{"formula": "Ru5Si4Ta", "case": "(101)-oriented film, slab thickness of about 9 Å, surface indexed in the ordered cell", "xc": "MS1", "DOS within ~0.2 eV of EF [states/eV per atom]": 0.451}
{"formula": "altaite (lead(II) telluride)", "case": "vanadium replacing lead, 1 out of 16", "xc": "MACE-MPA-0 (machine-learned potential)", "substitution energy E_sub [eV]": 1.12}
{"formula": "SnMoTe4", "sg": "P-6m2", "case": "neutral Sn-on-Te antisite (next to 3 Sn), 24-atom cell, from the pure elements", "xc": "rVV10", "remark": "doubtful", "E_f [eV]": -0.36}
{"formula": "Au3Co2Fe2Ni5", "sg": "Cm", "xc": "hybrid DFT (HSE06)", "remark": "doubtful: it includes the strain energy of another functional's geometry", "enthalpy of formation [eV/atom]": -0.06}
{"formula": "CaZn4Al2", "sg": "I4/mmm", "case": "(101) surface, 4.1 Å film", "xc": "r²SCAN+D3(BJ)-ATM", "surface formation energy [J m⁻²]": 1.13}
{"formula": "Mn6FeCo5", "sg": "Immm", "xc": "vdW-DF-C09", "remark": "doubtful: it includes the strain energy of another functional's geometry", "enthalpy of formation [eV/atom]": 0.05}
{"formula": "ordered Sn0.5Ge0.5Se2", "sg": "Pc", "case": "Se_{Sn}×, pure-element reservoirs, 36-atom supercell", "xc": "PET-MAD-S 1.6 (machine-learned potential)", "E_f [eV]": 2.61}
{"formula": "NaInSi2O6", "sg": "C2/c", "case": "(001) surface, 7.7 Å film", "xc": "vdW-DF2", "electron affinity (EA) [eV]": 4.84}
{"formula": "ordered Cd0.5Hg0.5S0.25Te0.75 (11-20)", "sg": "R3m", "case": "film 6.7 angstroms in thickness", "xc": "hybrid DFT (HSE06)", "ionization potential (IP) [eV]": 5.69}
{"formula": "PdPt6Ru", "sg": "P4/mmm", "case": "Co_{Pd}, 1 out of 4", "xc": "HISS", "spin polarization near the Fermi level [%]": -19.55, "largest local spin magnetic moment μ_spin [μB]": 3.029}
{"formula": "AuGa2IrLa (100)", "sg": "P4/nmm", "case": "film 6.4 angstroms in thickness", "xc": "vdW-DF-C09", "calculated E_gap [eV]": 0.00}
{"formula": "As2NbTe2V", "sg": "C2/c", "xc": "DFT (LDA)", "DOS within ~0.4 eV of EF [states/eV per atom]": 0.722, "spin polarization near the Fermi level [%]": 33.34, "largest local spin magnetic moment μ_spin [μB]": 1.079}
{"formula": "CuLa3S7Sn", "sg": "P6_3", "case": "Zn_{Cu}, 1 out of 4", "xc": "r²SCAN+SOC", "remark": "doubtful: it includes the strain energy of another functional's geometry", "substitution energy E_sub [eV]": 0.59}
{"formula": "MoSe3SnTe", "sg": "Pm", "xc": "hybrid DFT (HSE06)", "DOS within ~0.2 eV of EF [states/eV per atom]": 0.280}
{"formula": "AgCuHgS4Sn", "sg": "I-4", "xc": "DFT (r2SCAN)", "unit-cell edge length a [Å]": 5.736, "unit-cell edge length c [Å]": 11.15}
{"formula": "MoTa7", "sg": "Im-3m", "case": "Mo_{Ta}× (next to 8 Ta), 32-atom simulation cell, Ta-rich chemical potentials", "xc": "PET-OMat-S (machine-learned potential)", "E_f [eV]": -0.17}
{"formula": "Ga5P4Sb", "sg": "I-4", "case": "(100) surface, 8.8 Å film", "xc": "hybrid DFT (HSE06)", "ionization potential (IP) [eV]": 5.06}
{"formula": "C3MnSc3", "sg": "Cmcm", "xc": "DFT (PBEsol)", "calculated E_gap [eV]": 0.00}
{"formula": "HfN4NbTi2", "sg": "Cmmm", "case": "Se_{N} (next to 2 Hf, 2 Nb and 2 Ti), 1 out of 16", "xc": "r²SCAN+SOC", "DOS within ~0.4 eV of EF [states/eV per atom]": 0.355}
{"formula": "BaMgO8SSe", "sg": "R3", "xc": "DFT (PBEsol)", "mean electronic dielectric constant ε∞": 2.981, "isotropically averaged refractive index n(λ → ∞)": 1.727, "birefringence Δn (ne − no)": -0.054}
{"formula": "Au3GeSc4", "sg": "R-3m", "xc": "BEEF-vdW", "DOS within ~0.4 eV of EF [states/eV per atom]": 0.882}
{"formula": "AgZn5", "sg": "P-62m", "case": "v_{Zn}× (next to 2 Ag and 10 Zn), 36-site supercell", "xc": "r²SCAN+rVV10", "DOS within ~0.4 eV of EF [states/eV per atom]": 0.188}
{"formula": "Cu2ZnGeS3Te", "sg": "Cm", "case": "neutral Zn vacancy, 32-atom cell, from the pure elements", "xc": "hybrid DFT (HSE06)", "remark": "doubtful: it includes the strain energy of another functional's geometry", "E_f [eV]": 2.68}
{"formula": "strontium pyrotantalate", "sg": "C2/m", "xc": "DFT (r2SCAN)", "remark": "doubtful", "orientationally averaged effective hole mass (harmonic average) [m0]": 1.753}
{"formula": "zinc telluride", "sg": "P6_422", "xc": "B3PW91", "calculated largest spacing between adjacent energy levels near the Fermi level [eV]": 1.517, "calculated occupied-unoccupied gap [eV]": 1.517, "lab value": "ZnTe (cubic, F-43m): band gap 2.25 eV (300 K)"}
{"formula": "In2Te (0001)", "sg": "P-3m1", "case": "film 11.0 angstroms in thickness", "xc": "DFT (LDA)", "DOS within ~0.2 eV of EF [states/eV per atom]": 0.439}
{"formula": "NiPtSi2", "sg": "Pmn2_1", "xc": "hybrid DFT (HSE06)", "cell volume per atom [Å³ per atom]": 13.5}
{"formula": "BeCu", "sg": "Pm-3m", "case": "(110) surface, 15.1 Å film", "xc": "TM", "remark": "doubtful: the cell isn't fully relaxed", "DOS within ~0.2 eV of EF [states/eV per atom]": 0.300}
{"formula": "CuIn3", "sg": "P21/m", "case": "(010) surface, 7.9 Å film", "xc": "HSEsol", "remark": "doubtful: it includes the strain energy of another functional's geometry", "surface formation energy [J m⁻²]": 0.75}
{"formula": "niobium diarsenide", "sg": "C2/m", "case": "Co_{As} (8-fold site), 1 out of 24", "xc": "TM", "remark": "doubtful: it includes the strain energy of another functional's geometry", "substitution energy E_sub [eV]": 3.00}
{"formula": "LiO4RbW (100)", "sg": "I-4", "case": "film 11.5 angstroms in thickness", "xc": "hybrid DFT (HSE06)", "calculated E_gap [eV]": 6.05}
{"formula": "BeCdSe2 (100)", "sg": "Pna2_1", "case": "film 6.7 angstroms in thickness", "xc": "DFT (PBEsol)", "electron affinity (EA) [eV]": 3.84}